First-principles data

We ran r2SCAN meta-GGA on an O atom (bonded to 3 In and 1 Zn; 3.35 Å from the defect) at an O vacancy (charge +2; the missing O was bonded to 3 In; nearest metals In at 2.2 Å, In at 2.3 Å, In at 2.6 Å, Ga at 3.3 Å and Zn at 3.7 Å) in reduced-density amorphous InGaZnO$_{4}$ (ρ = 4.75 g cm⁻³) (remark: not checked against measurements; a learned potential made the glass; includes a lasting rearrangement of the glass; without the cell's charged background, about 0.2 eV higher per unit of positive charge; with the core hole its sign may differ) and found that its O 1s XPS binding energy shift (initial-state approximation) referenced to the mean of all O sites in the defect-free film is 0.51 eV and its ΔE$_{B}$(O 1s, initial state) with respect to the same site in the defect-free cell is 0.40 eV.
When the gas-phase dissociative ionization e⁻ + CMe4 → CH2tBu + H⁺ + 2 e⁻ (parent molecule: neopentane) is calculated with B2GP-PLYP-D3(BJ)//ωB97X-D3(BJ) (remark: this method's mean absolute error is over its lab check's limit), the E$_{th}$ (thermochemical, 0 K) is 17.83 eV.
We ran rev-vdW-DF2 with HSE06 band edges on Zr substituting for Mo in hexagonal MoTe$_{2}$ (with the pure elements as reservoirs) (remark: not checked against measurements) and found that its E$_{form}$ (E$_{F}$ at midgap) is -1.24 eV and its q minimizing the formation energy E$_{f}$(q) at E$_{F}$ = E$_{g}$/2 above the VBM is -2 e.
When the isolated neutral V–Zr diatomic system (lowest electronic state found, relative to the separate atoms) is calculated with scalar-relativistic MP2 (remark: not checked against measurements; less sure, as one determinant describes the pair poorly), the energy relative to the separated atoms at R = 0.8 Å is 301.3 eV and the energy relative to the separated atoms at R = 1.8 Å is -1.276 eV.